Within r2SCAN+rVV10 + transition-state theory with a kT/h prefactor, a Si DB with three O nearest neighbours near the Si(001)/SiO2 interface (model #2) (2.6 Å into the amorphous SiO2 from interface 1, total charge 0, reaction: Si-H + H2O → Si-OH + H2) (remark: one path at one site in one model; the products have a lower arrangement; not checked against measurements) is found to have a log10 of the zero-point-corrected reverse rate per second (at 125 °C) of -20.6 and a log10 of the zero-point-corrected reverse rate per second (at 400 °C) of -6.7.

a germanium dangling bond back-bonded to three oxygen atoms near the interface of GeO2 with Ge(001) (3.7 Å into the amorphous GeO2 from interface 2, total charge 0, reaction: Ge-H + H2O → Ge-OH + H2) was studied in HISS + transition-state theory with a kT/h prefactor (remark: one path at one site in one model; the products have a lower arrangement; not checked against measurements), where its log10 of the zero-point-corrected reverse rate per second (at 125 °C) equals -9.8 and its log10 of the zero-point-corrected reverse rate per second (at 400 °C) equals -0.3.

Within r2SCAN+rVV10 + transition-state theory with a kT/h prefactor, an As DB (AsGaIn back-bonded) near Al2O3/In0.5Ga0.5As(001) with As termination (1.3 Å into the In0.5Ga0.5As from interface 1, the upper As-terminated (001) face of In0.5Ga0.5As against Al2O3, total charge 0, reaction: As-H + HF → As-F + H2) (remark: one path at one site in one model; an end point may not be fully relaxed; more than one step, with one saddle converged; not checked against measurements) is found to have a log10 of the zero-point-corrected reverse rate per second (at 125 °C) of -0.8 and a log10 of the zero-point-corrected reverse rate per second (at 400 °C) of 5.0.

Within HISS + transition-state theory with a kT/h prefactor, an O vacancy near the HfO2/SiO2/Si0.75Ge0.25(001) interface (Si0.75Ge0.25 strained to Si) (0.7 Å into the amorphous SiO2 from interface 1, the upper (001) face of Si0.75Ge0.25 against SiO2, total charge +1, reaction: among the atoms of Si-H-Si, a step that breaks Si-H and forms Si-Si and O-H) (remark: one path at one site in one model; a more direct path may be much lower; the products have a lower arrangement; not checked against measurements) is found to have a log10 of the zero-point-corrected reverse rate per second (at 125 °C) of -4.2 and a log10 of the zero-point-corrected reverse rate per second (at 400 °C) of 3.0.

a near-interface oxygen vacancy in the Al2O3/Ga-terminated GaAs(001) stack (0.1 Å into the amorphous Al2O3 from interface 1, the upper cation-terminated (001) face of GaAs against Al2O3, total charge +1, reaction: H in the O vacancy → the vacancy + H on a nearby anion) was studied in r2SCAN + transition-state theory with a kT/h prefactor (remark: one path at one site in one model; the products have a lower arrangement; not checked against measurements), where its log10 of the zero-point-corrected reverse rate per second (at 125 °C) equals 10.0 and its log10 of the zero-point-corrected reverse rate per second (at 400 °C) equals 11.4.

Within RPBE + transition-state theory with a kT/h prefactor, a normal Si-O bond near the amorphous SiO2/amorphous InGaZnO4 interface (model 2) (2.1 Å into the amorphous SiO2 from interface 1, total charge 0, reaction: Si-O + H2 → Si-H + H-O) (remark: one path at one site in one model; may include a change elsewhere in the stack; not checked against measurements) is found to have a log10 of the zero-point-corrected reverse rate per second (at 125 °C) of 1.9 and a log10 of the zero-point-corrected reverse rate per second (at 400 °C) of 6.6.

near-interface N vacancy in Al2O3/Al0.25Ga0.75N(0001) (1.5 Å into the Al0.25Ga0.75N from interface 1, the Ga face, (0001), of Al0.25Ga0.75N against Al2O3, total charge +1, reaction: the N vacancy + H2 → 2 H on its cations) was studied in HISS + transition-state theory with a kT/h prefactor (remark: one path at one site in one model; the H2 is bound to the site; not checked against measurements), where its log10 of the zero-point-corrected reverse rate per second (at 125 °C) equals -11.9 and its log10 of the zero-point-corrected reverse rate per second (at 400 °C) equals -1.6.

A Si dangling bond (backed by two Si and one Ge, a centre of the Pb family) near the interface of Si0.75Ge0.25(001)/SiO2 interface with Si0.75Ge0.25 pseudomorphically strained to Si (0.9 Å into the Si0.75Ge0.25 from interface 1, total charge 0, reaction: Si-H + HF → Si-F + H2) was studied in r2SCAN + transition-state theory with a kT/h prefactor (remark: one path at one site in one model; the products have a lower arrangement; not checked against measurements), where its log10 of the zero-point-corrected reverse rate per second (at 125 °C) equals -12.0 and its log10 of the zero-point-corrected reverse rate per second (at 400 °C) equals -1.6.

Within r2SCAN + transition-state theory with a kT/h prefactor, a regular Zn-O bond near the interface of amorphous Al2O3 on amorphous InGaZn4O7 (0.1 Å into the amorphous InGaZn4O7 from interface 2, total charge 0, reaction: Zn-O + H2O → Zn-OH + H-O) (remark: one path at one site in one model; the bonds that change differ from those named; an end point may not be fully relaxed; more than one step, with one saddle converged; the path dips below its end; not checked against measurements) is found to have a log10 of the zero-point-corrected reverse rate per second (at 125 °C) of 2.8 and a log10 of the zero-point-corrected reverse rate per second (at 400 °C) of 7.2.

a regular Si-Si bond near the SiO2/Si0.5Ge0.5(001) interface with Si0.5Ge0.5 strained to Si (1.6 Å into the Si0.5Ge0.5 from interface 1, total charge 0, reaction: Si-Si + HF → Si-F + H-Si) was studied in HSE06 + transition-state theory with a kT/h prefactor (remark: one path at one site in one model; the products have a lower arrangement; not checked against measurements), where its log10 of the zero-point-corrected reverse rate per second (at 125 °C) equals -7.6 and its log10 of the zero-point-corrected reverse rate per second (at 400 °C) equals 1.0.

normal O site near the interface of an amorphous Al2O3 film on amorphous InGa3Zn2O8 (0.7 Å into the amorphous Al2O3 from interface 1, total charge +1, reaction: O-H → H on another O, sought towards the channel's middle) was studied in HSE06 + transition-state theory with a kT/h prefactor (remark: one path at one site in one model; not checked against measurements), where its log10 of the zero-point-corrected reverse rate per second (at 125 °C) equals -5.7 and its log10 of the zero-point-corrected reverse rate per second (at 400 °C) equals 2.1.

a C DB backed by three Si atoms near the 4H-SiC(0001)/Al2O3 interface (0.9 Å into the 4H-SiC from interface 2, the C face, (000-1), of 4H-SiC against Al2O3, total charge 0, reaction: C• + H2 → C-H + H) was studied in HISS + transition-state theory with a kT/h prefactor (remark: one path at one site in one model; the released atom ends up bonded, not free; the products have a lower arrangement; the same calculation in HSE06 missed its lab check), where its log10 of the zero-point-corrected reverse rate per second (at 125 °C) equals 9.6 and its log10 of the zero-point-corrected reverse rate per second (at 400 °C) equals 11.2.

a near-interface V_O at the 4H-SiC(11-20)/SiO2 interface (0.0 Å into the amorphous SiO2 from interface 1, total charge 0, reaction: Si-Si + H2 → Si-H + H-Si) was studied in r2SCAN+rVV10 + transition-state theory with a kT/h prefactor (remark: one path at one site in one model; may include a change elsewhere in the stack; not checked against measurements), where its log10 of the zero-point-corrected reverse rate per second (at 125 °C) equals -8.2 and its log10 of the zero-point-corrected reverse rate per second (at 400 °C) equals 0.7.

Within RPBE + transition-state theory with a kT/h prefactor, an O vacancy near the interface of amorphous HfO2 on amorphous InGaZn4O7 (2.7 Å into the amorphous InGaZn4O7 from interface 1, total charge 0, reaction: the O vacancy + H2 → 2 H on its cations) (remark: one path at one site in one model; may include a change elsewhere in the stack; not checked against measurements) is found to have a log10 of the zero-point-corrected reverse rate per second (at 125 °C) of 4.5 and a log10 of the zero-point-corrected reverse rate per second (at 400 °C) of 8.2.

Within HISS + transition-state theory with a kT/h prefactor, an O vacancy near the interface of amorphous Al2O3 on amorphous InGaZnO4 (2.0 Å into the amorphous Al2O3 from interface 2, total charge +2, reaction: H in the O vacancy + H on a nearby anion → the vacancy + H2) (remark: one path at one site in one model; may include a change elsewhere in the stack; not checked against measurements) is found to have a log10 of the zero-point-corrected reverse rate per second (at 125 °C) of 1.7 and a log10 of the zero-point-corrected reverse rate per second (at 400 °C) of 6.5.

Within r2SCAN + transition-state theory with a kT/h prefactor, an unsaturated bond on a Ga atom bonded to three N atoms, close to the interface of SiO2 on the polar faces of Al0.25Ga0.75N (0.6 Å into the Al0.25Ga0.75N from interface 1, the metal face, (0001), of Al0.25Ga0.75N against SiO2, total charge 0, reaction: Ga• + HCl → Ga-Cl + H) (remark: one path at one site in one model; the released atom ends up bonded, not free; an end point may not be fully relaxed; may include a change elsewhere in the stack; more than one step, with one saddle converged; not checked against measurements) is found to have a log10 of the zero-point-corrected reverse rate per second (at 125 °C) of 4.0 and a log10 of the zero-point-corrected reverse rate per second (at 400 °C) of 7.9.

Within HSE06 + transition-state theory with a kT/h prefactor, Si dangling bond back-bonded to two Si and one O near the HfO2/Si(001) interface (0.4 Å into the Si from interface 1, the upper (001) face of Si against HfO2, total charge 0, reaction: Si• + HF → Si-F + H) (remark: one path at one site in one model; the released atom ends up bonded, not free; an end point may not be fully relaxed; more than one step, with one saddle converged; not checked against measurements) is found to have a log10 of the zero-point-corrected reverse rate per second (at 125 °C) of -3.7 and a log10 of the zero-point-corrected reverse rate per second (at 400 °C) of 3.3.

a near-interface N-Si2 dangling bond in the Si4O5N2/Si(001) system (3.7 Å into the amorphous Si4O5N2 from interface 2, total charge 0, reaction: N• + H2 → N-H + H) was studied in RPBE + transition-state theory with a kT/h prefactor (remark: one path at one site in one model; not checked against measurements), where its log10 of the zero-point-corrected reverse rate per second (at 125 °C) equals 6.7 and its log10 of the zero-point-corrected reverse rate per second (at 400 °C) equals 9.5.

Within r2SCAN+rVV10 + transition-state theory with a kT/h prefactor, V_O near the interfaces of a Hf0.5Zr0.5O2/SiO2 bilayer on Si(001) (0.1 Å into the amorphous Hf0.5Zr0.5O2 from interface 2, the first interface of SiO2 with Hf0.5Zr0.5O2, total charge 0, reaction: the O vacancy + H2 → 2 H on its cations) (remark: one path at one site in one model; not checked against measurements) is found to have a log10 of the zero-point-corrected reverse rate per second (at 125 °C) of -9.0 and a log10 of the zero-point-corrected reverse rate per second (at 400 °C) of 0.2.

a regular O atom near the interface of amorphous Al2O3 on bixbyite In2O3(001) (1.9 Å into the amorphous Al2O3 from interface 1, total charge +1, reaction: O-H → H on another O, sought towards the channel's middle) was studied in HISS + transition-state theory with a kT/h prefactor (remark: one path at one site in one model; the products have a lower arrangement; not checked against measurements), where its log10 of the zero-point-corrected reverse rate per second (at 125 °C) equals 7.8 and its log10 of the zero-point-corrected reverse rate per second (at 400 °C) equals 10.1.

Within HISS + transition-state theory with a kT/h prefactor, intact In–O bond near the amorphous HfO2/amorphous In2O3 interface (1.1 Å into the amorphous In2O3 from interface 2, total charge 0, reaction: In-O + H2 → In-H + H-O) (remark: one path at one site in one model; an end point may not be fully relaxed; not checked against measurements) is found to have a log10 of the zero-point-corrected reverse rate per second (at 125 °C) of 5.4 and a log10 of the zero-point-corrected reverse rate per second (at 400 °C) of 8.7.

Within HSE06 + transition-state theory with a kT/h prefactor, a regular Hf-O bond near the interface of amorphous HfO2 on amorphous InGa3Zn2O8 (3.0 Å into the amorphous HfO2 from interface 1, total charge 0, reaction: Hf-O + H2O → Hf-OH + H-O) (remark: one path at one site in one model; a route with other bond changes is lower; an end point may not be fully relaxed; may include a change elsewhere in the stack; the products have a lower arrangement; not checked against measurements) is found to have a log10 of the zero-point-corrected reverse rate per second (at 125 °C) of 3.8 and a log10 of the zero-point-corrected reverse rate per second (at 400 °C) of 7.8.

Within HISS + transition-state theory with a kT/h prefactor, V_O near the interfaces of a HfO2/SiO2 bilayer on Si(001) (1.1 Å into the amorphous HfO2 from interface 2, the first interface of SiO2 with HfO2, total charge +1, reaction: H in the O vacancy → the vacancy + H on a nearby anion) (remark: one path at one site in one model; the products have a lower arrangement; not checked against measurements) is found to have a log10 of the zero-point-corrected reverse rate per second (at 125 °C) of 7.0 and a log10 of the zero-point-corrected reverse rate per second (at 400 °C) of 9.6.

Within HISS + transition-state theory with a kT/h prefactor, near-interface oxygen vacancy in a-ZrO2/a-SiO2 (0.3 Å into the amorphous ZrO2 from interface 1, total charge +2, reaction: H in the O vacancy + H on a nearby anion → the vacancy + H2) (remark: one path at one site in one model; not checked against measurements) is found to have a log10 of the zero-point-corrected reverse rate per second (at 125 °C) of -8.9 and a log10 of the zero-point-corrected reverse rate per second (at 400 °C) of 0.2.

Within HSE06 + transition-state theory with a kT/h prefactor, near-interface V_N, Si3N4 on the polar faces of GaN (6.0 Å into the GaN from interface 2, the N face, (000-1), of GaN against Si3N4, total charge +2, reaction: H in the N vacancy → the vacancy + H on a nearby anion) (remark: one path at one site in one model; the products have a lower arrangement; not checked against measurements) is found to have a log10 of the zero-point-corrected reverse rate per second (at 125 °C) of 2.9 and a log10 of the zero-point-corrected reverse rate per second (at 400 °C) of 7.2.

Within HSE06 + transition-state theory with a kT/h prefactor, an N dangling bond with three Ga back bonds close to the interface of SiO2 on (1-100) GaN (0.8 Å into the GaN from interface 1, total charge 0, reaction: N• + H2 → N-H + H) (remark: one path at one site in one model; the products have a lower arrangement; not checked against measurements) is found to have a log10 of the zero-point-corrected reverse rate per second (at 125 °C) of 6.8 and a log10 of the zero-point-corrected reverse rate per second (at 400 °C) of 9.5.

Within r2SCAN + transition-state theory with a kT/h prefactor, an O vacancy near the interface of amorphous HfO2 on amorphous SiO2 (0.3 Å into the amorphous HfO2 from interface 1, total charge 0, reaction: the O vacancy + H2 → 2 H on its cations) (remark: one path at one site in one model; the H2 is bound to the site; not checked against measurements) is found to have a log10 of the zero-point-corrected reverse rate per second (at 125 °C) of -3.5 and a log10 of the zero-point-corrected reverse rate per second (at 400 °C) of 3.4.

Within r2SCAN + transition-state theory with a kT/h prefactor, an N dangling bond (backed by two Si) near the interface of Si3N4 on the polar faces of Al0.25Ga0.75N (3.3 Å into the amorphous Si3N4 from interface 1, the metal face, (0001), of Al0.25Ga0.75N against Si3N4, total charge 0, reaction: N• + H2 → N-H + H) (remark: one path at one site in one model; not checked against measurements) is found to have a log10 of the zero-point-corrected reverse rate per second (at 125 °C) of 5.3 and a log10 of the zero-point-corrected reverse rate per second (at 400 °C) of 8.6.

Within HISS + transition-state theory with a kT/h prefactor, an O vacancy near the interface of an amorphous HfO2 layer on a WSe2 monolayer (2.0 Å into the amorphous HfO2 from interface 1, total charge +2, reaction: H in the O vacancy + H on a nearby anion → the vacancy + H2) (remark: one path at one site in one model; an end point may not be fully relaxed; not checked against measurements) is found to have a log10 of the zero-point-corrected reverse rate per second (at 125 °C) of 9.7 and a log10 of the zero-point-corrected reverse rate per second (at 400 °C) of 11.2.

Within HSE06+D3(BJ) + transition-state theory with a kT/h prefactor, an O vacancy near the interface of an amorphous HfO2 layer on a WS2 monolayer (1.1 Å into the amorphous HfO2 from interface 1, total charge +2, reaction: H in the O vacancy + H on a nearby anion → the vacancy + H2) (remark: one path at one site in one model; may include a change elsewhere in the stack; not checked against measurements) is found to have a log10 of the zero-point-corrected reverse rate per second (at 125 °C) of -1.9 and a log10 of the zero-point-corrected reverse rate per second (at 400 °C) of 4.4.

near-interface oxygen vacancy in a-HfO2/a-In3GaZn2O8 (2.8 Å into the amorphous In3GaZn2O8 from interface 2, total charge +1, reaction: H in the O vacancy → the vacancy + H on a nearby anion) was studied in r2SCAN + transition-state theory with a kT/h prefactor (remark: one path at one site in one model; the products have a lower arrangement; not checked against measurements), where its log10 of the zero-point-corrected reverse rate per second (at 125 °C) equals 5.8 and its log10 of the zero-point-corrected reverse rate per second (at 400 °C) equals 9.0.

Within HSE06 + transition-state theory with a kT/h prefactor, near-interface oxygen vacancy in a-HfO2/a-Al2O3 (1.9 Å into the amorphous HfO2 from interface 1, total charge +2, reaction: H in the O vacancy + H on a nearby anion → the vacancy + H2) (remark: one path at one site in one model; not checked against measurements) is found to have a log10 of the zero-point-corrected reverse rate per second (at 125 °C) of -18.1 and a log10 of the zero-point-corrected reverse rate per second (at 400 °C) of -5.2.